Computed values

Q: What does GGA-PBEsol give for the Pt2Ni5(001) surface (C2/m, No. 12) (film thickness 11.3 Å)?
A: The surface energy is 2.63 J m-2.

Q: What does HSEsol give for CaRuCoSi2 (I-4m2, No. 119)?
A: The average DOS within approximately ±0.2 eV of the Fermi level is 0.401 states/eV per atom.

Q: What does vdW-DF give for the Ba4InO(001) surface (I41/a, No. 88) (film thickness 4.5 Å)?
A: The calculated energy band gap is 0.00 eV.

Task: estimate the MACE-MPA-0 (machine-learned potential) result for a neutral Pt vacancy defect (11-fold site) in ScPt5Si (P4/mmm, No. 123) (relative to the pure elements, supercell of 28 atoms).
Answer: ΔEf 1.73 eV

Task: estimate the GGA-PBEsol result for the NaAgIn2Te4(100) surface (I-42m, No. 121) (film thickness 16.0 Å).
Answer: electron affinity χ 4.39 eV

Task: estimate the r²SCAN result for the half-Heusler ScNiBi(110) surface (film thickness 10.9 Å).
Answer: E_vac − EF 3.79 eV

Q: What does PET-OMAD-S (machine-learned potential) give for NbP4 (C2/c, No. 15)?
A: The elastic-constant Debye temperature TD is 558.3 K.

Q: What does optPBE-vdW give for PdPt3Ni4Ge2Ti2 (I4mm, No. 107) (remark: doubtful: it includes the strain energy of another functional's geometry)?
A: The alloy formation enthalpy from the P4mm parent compounds Pd2Ni2GeTi and Pt2Ni2GeTi is -18.52 meV per atom.

Q: What does HSE06 give for Y2AuZn3Ga4 (C222, No. 21)?
A: The average DOS within approximately ±0.4 eV of the Fermi level is 0.276 states/eV per atom.

Task: estimate the PET-MAD-S 1.6 (machine-learned potential) result for Ga-site Cd (site 3 of 3) in Ca2Zn3Ga4Si (C222, No. 21) (1 out of 12).
Answer: substitution energy E_sub 0.54 eV

Task: estimate the r²SCAN result for Ba2ThAg2Se5 (C2/m).
Answer: atomic volume 29.2 Å³ per atom

Task: estimate the r²SCAN result for Sr-site Ca in Sr3Ni4Sb4 (I-42m, No. 121) (1 out of 9).
Answer: substitution energy E_sub 0.01 eV

Q: What does GGA-PBEsol give for MnFe5CoNi5 (P4mm, No. 99)?
A: The elastic stiffness coefficient c13 is 169.1 GPa, the elastic stiffness coefficient c33 is 355.7 GPa, the elastic stiffness coefficient c44 is 154.4 GPa, the highest spin moment of any atom is 2.514 μ_B and the ν_VRH is 0.279.

Task: estimate the BEEF-vdW result for Ta substituting for W in Nb3WC4 (R-3m) (1 in 4).
Answer: average DOS within approximately ±0.4 eV of the Fermi level 0.382 states/eV per atom

Task: estimate the HSE06 result for a neutral W-on-Nb antisite (site 2 of 2) in Zr2Nb2WC5 (Cm) (30-atom cell, from the pure elements) (remark: doubtful: it includes the strain energy of another functional's geometry).
Answer: ΔEf 1.60 eV

Task: estimate the vdW-DF-cx result for a neutral interstitial O atom in Al3BN2P2 (P3m1, No. 156) (32 atoms/cell).
Answer: average DOS within approximately ±0.4 eV of the Fermi level 0.078 states/eV per atom

Task: estimate the r2SCAN+rVV10 result for neutral antisite Fe on the Hf sublattice (next to 12 Fe, 3 Hf and 1 Zr) in Hf2ZrTaFe8 (P3m1, No. 156) (relative to the pure elements, supercell of 36 atoms).
Answer: ΔEf 0.86 eV

Task: estimate the GGA-PBEsol result for VMn2Co (Fm-3m) (remark: doubtful).
Answer: bulk modulus B0 194 GPa

Task: estimate the GGA-PBEsol result for W-site Se in WAs2 (C2/m, No. 12) (1 out of 12).
Answer: substitution energy E_sub 2.44 eV

Task: estimate the GGA-PBEsol result for a neutral Rb vacancy defect in Rb2Cd2OSe2 (C2/m, No. 12) (relative to the pure elements, supercell of 28 atoms).
Answer: ΔEf 3.24 eV

Task: estimate the PET-OMAD-S (machine-learned potential) result for Te-site As (site 3 of 3) in a sheet of HfZr2Se3Te3 (1 out of 9).
Answer: substitution energy E_sub 0.91 eV

Q: What does PET-OMat-S (machine-learned potential) give for Sr2MgAu (P4/mmm, No. 123)?
A: The wavenumber of the lowest-lying optical phonon at the Brillouin zone centre (negative if imaginary) is 64.63 cm⁻¹.

Q: What does GGA-PBEsol give for Ca-site Sr (next to 4 Ca and 12 Pt) in Ca3LaPt8 (Cm, No. 8) (1 out of 9)?
A: The substitution energy E_sub is 0.27 eV.

Task: estimate the HSE06 result for Fe3Co2NiGe3 (Amm2, No. 38) (remark: doubtful: it includes the strain energy of another functional's geometry).
Answer: E_form -0.05 eV atom⁻¹